DFT-r2SCAN predicts that Pd$_2$Tl (space group #62) has a ΔE$_f$ of -0.24 eV per atom.

r²SCAN+rVV10 gives Ca$_3$ZnP (space group #62) a ΔE$_f$ of -0.71 eV per atom.

DFT-r2SCAN gives ScNi5Al7 (space group Imm2) an elastic tensor component C$_{44}$ of 85.8 GPa, an elastic tensor component C$_{55}$ of 72.6 GPa and an elastic tensor component C$_{66}$ of 83.2 GPa.

DFT-r2SCAN gives Ba$_3$In$_2$Ge$_2$ (space group #71) a Ba-5d N(E$_F$) per eV per Ba atom of 0.49, an In-5s N(E$_F$) per eV per In atom of 0.037, an In-5p N(E$_F$) per eV per In atom of 0.26, a Ge-4s N(E$_F$) per eV per Ge atom of 0.006 and a Ge-4p N(E$_F$) per eV per Ge atom of 0.19.

Experiment gives BiNiO3 (perovskite, P-1) a Curie temperature of 290 K and a Curie-Weiss temperature of -262 K. DFT-r2SCAN gives BiNiO$_3$ (space group #146) a Curie transition temperature of 227 K, a mean-field transition temperature T$_{MF}$ of 318 K, a Θ$_{CW}$ of -322 K and a spin wave (SW) bandwidth W$_{SW}$ of 92 meV.

DFT-HSE06 predicts that ordered TlI$_{0.5}$Br$_{0.5}$ (space group #123) has a computed E$_g$^dir of 2.31 eV, a computed fundamental gap including spin–orbit effects of 1.97 eV and a computed smallest direct gap including spin–orbit coupling (SOC) of 1.97 eV.

DFT-r2SCAN gives LiCdInF$_6$ (space group #102) an ab-plane hole mass of 1.7 m0.

DFT-r2SCAN gives La$_2$Cu$_3$ZnGa$_4$ (space group #115) a per-atom electron population of the occupied Zn(3d) states of 9.9, a Zn 3d-band center vs. E$_F$ (occupied states) of -7.38 eV, a per-atom electron population of the occupied Ga(4s) states of 1.3, a Ga 4s-band center vs. E$_F$ (occupied states) of -6.28 eV, a per-atom electron population of the occupied Ga(4p) states of 2.5 and a Ga 4p-band center vs. E$_F$ (occupied states) of -2.47 eV.